DFT results

[r²SCAN+rVV10] ferroelectric Pca2_1 Hf0.5Zr0.5O2(001) film sandwiched between Mo(110) electrodes under short-circuit conditions, 8 cation planes thick, ordered alloy, bcc Mo strained to fit the film, single domain, polarization counted from cubic fluorite, with Ge in place of all the outermost cations at its top interface, polarized away from the top interface (remark: the same calculation in HSE06 missed its lab check; an interface reacted; the film became distorted at an interface): Φn (P pointing away from the interface) = 2.72 eV, EC − EF at the interface that the polarisation points towards = 1.47 eV, hole barrier Φh at the interface with negative bound polarization charge = 1.92 eV, p-type SBH (polarization into the interface) = 3.16 eV
[DFT-r2SCAN] amorphous In-Ga mixed oxide with a molar In-to-Ga ratio of 2:1, O atom (bonded to 1 In and 2 Ga; 2.96 Å from the defect) at interstitial H (charge +1; as a hydroxyl; nearest metals Ga at 2.4 Å, In at 2.6 Å, Ga at 2.7 Å, In at 2.7 Å and Ga at 2.8 Å) (remark: such values missed their lab check; a learned potential made the glass): ¹⁷O C_Q = 5.17 MHz, η (EFG) = 0.49
[PBEsol on r²SCAN geometries] iridium monosilicide (space group Pnma), K solute, Δμi ≤ 0 and vacancy E_f ≥ 0 as the only bounds on the rich limits, no limits from other compounds (remark: the same calculation in r2SCAN missed its lab check; may not be converged with the cell's size; this route is in doubt): equilibrium Ea for Si-vacancy-assisted diffusion from the ground-state site, Ir-rich = 2.56 eV, equilibrium Ea for Si-vacancy-assisted diffusion from the ground-state site, Si-rich = 6.25 eV
[DD-PBE0 on HSE06 geometries] HZO (space group Pc), F–Ti complex (F_O–Ti_Hf), polar orthorhombic phase, Hf and Zr in alternate (001) planes, charge +2, spin 1/2, on the O site with 1 Hf and 2 Zr at a mean 2.11 Å, about C1 symmetry, nucleus: O with 1 Ti at 1.88 Å, 1 Zr at 2.28 Å and 1 Hf at 2.53 Å, 2.22 Å from the atom with the most spin: isotropic hyperfine parameter a for ¹⁷O = -47.4 MHz, A_dip(¹⁷O) (A∥ = A_iso + 2A_dip) = -63.7 MHz, ¹⁷O quadrupole coupling constant = -5.63 MHz, atomic spin population (Voronoi partitioning) = 0.401 electrons
[DD-PBE0 on HSE06 geometries] wurtzite AlN (space group P63mc), Be on Al's site next to a vacancy of N, charge -1, spin 1/2, about Cs symmetry: spin population summed over all Al atoms = 0.71 electrons, spin population summed over all Be atoms = 0.01 electrons, spin population summed over all N atoms = 0.28 electrons
[r²SCAN with half a core hole] amorphous In-Zn mixed oxide with a molar In-to-Zn ratio of 1:5, mean spectrum of 8 random O atoms, undefected host, quenched structure no. 1, broadening width 1 eV, energies corrected to reproduce the experimental peak in ZnO (remark: not checked against measurements; a learned potential made the glass): O K-edge XANES peak cross-section (only peak) = 0.99 Mb
[r²SCAN+rVV10] Pd(001) top electrode / P4mm PbTiO3(001) / SrO-terminated SrRuO3(001) bottom electrode stack under short-circuit conditions, film of 17 cation planes, TiO2-terminated on both sides, cubic SrRuO3 perovskite and fcc palladium adopting the film's in-plane lattice, abrupt single-domain model, polarized away from the top interface, planes counted from the interface P points away from (remark: not checked against measurements): average Bader charge of the cations in cation plane 13 = 2.31 e, average Bader charge of the cations in cation plane 14 = 1.43 e, average Bader charge of the cations in cation plane 15 = 2.30 e, average Bader charge of the cations in cation plane 16 = 1.43 e, average Bader charge of the cations in cation plane 17 = 2.27 e
[ωB97M-V//r²SCAN+rVV10] trisilylamine adsorbed on a free monolayer of WSe2, undissociated, 0.66 molecules/nm² (remark: not checked against measurements): electronic adsorption energy ΔE_ads, exothermic negative = -0.60 eV
[rev-vdW-DF2] NH2NH on Mo(110) with 1.1 preadsorbed C6H6 per nm², cell cross-section 1.75 nm^2: d_min(N–Mo), adsorbate N to surface Mo = 2.16 Å, intra-adsorbate N–H bond length = 1.03 Å, adsorbate N–N bond length = 1.46 Å
[DFT-PBEsol] cluster of 6 Mn atoms on the clean W termination of WC(0001), before reaction with the surface (remark: the same calculation in r2SCAN+rVV10 missed its lab check; a larger cell may hold a lower, longer shape; the heaped form may be barely stable, or a saddle): heaped or upright form energy, taken relative to the flat-lying form = 1.05 eV
[r²SCAN+rVV10//rev-vdW-DF2] conversion of adsorbed Rh(acac)(CO)2 into Rh(CH3C(O)CHC(CH2)O)(CO)2* and H* on Rh(211) pre-covered with 7.3 CO species nm⁻², 1.78 nm² cell, acac: acetylacetonate (remark: the same calculation in rev-vdW-DF2 missed its lab check on clean surfaces' barriers; the barrier may be too high, as the path starts above the reactants' lowest state; the slab's lower magnetic state isn't used; it binds differently on the clean surface): change in transition-state energy from the clean surface, with both energies relative to the gas = 1.66 eV
[ωB97M-V/C-PCM//B3LYP-D4] HF-mediated aqueous Si-O bond scission in Si(CH2CH2CF3)(CH3)2-OSiH3, modelling a silylated oxide or a low-k film, 3 extra explicit H2O, [etchant] = 1 M, associative pathway (remark: this method missed its lab check): ΔG‡ at 25 °C (maximum rise in G from the reactants or any prior minimum) = 121.3 kJ mol⁻¹, log10(k_Eyring/s⁻¹) per bond at 25 °C with 1 mol/L etchant = -8.5
[HSE06-D3(BJ)//r²SCAN+rVV10] α-Al2O3(0001) bearing 15.3 bridging OH per nm² (hydroxylated), reaction O-H* + SnMe(NMe2)3 → O-SnMe(NMe2)2* + HNMe2 (first ligand exchange), slab area 1.37 nm² per cell (remark: not checked against measurements): reactant adsorption energy (negative if bound) = -1.24 eV, reaction energy from separated reactants to separated products at the most favorable site found = -1.54 eV, energy of the adsorbed products relative to the separated reactants, prior to desorption = -0.47 eV
[harmonic transition-state theory on RPBE//rev-vdW-DF2] the reaction Si3H8* → SiH3SiH2* + SiH3* on Si-terminated CoSi2(111) precovered with 3.6 CO per nm², 1.12 nm² cell: base-10 logarithm of the reaction probability per incident gas molecule at 300 °C, if not blocked by the layer = -20.0
[r²SCAN+rVV10 on r²SCAN geometries] excess W atom in non-crystalline GeS2, q = 0, ensemble mean over amorphous models, lowest-energy site in each (remark: not checked against measurements; a learned potential made the glass; the guest binds to a flaw of the glass in some cells): incorporation energy with respect to bulk W = -1.15 eV, E_sol vs. isolated W atom = -9.50 eV
[DD-PBE0 on HSE06 geometries] zinc-blende gallium phosphide (space group F-43m), Cd–Cd complex (Cd_Ga–Cd_Ga), charge -1, spin 1/2, about C2v symmetry, nucleus: Ga with 4 P at 2.30 to 2.37 Å, 2.3 Å from the atom with the most spin, mean of 2 alike: atomic spin population (Voronoi partitioning) = 0.001 electrons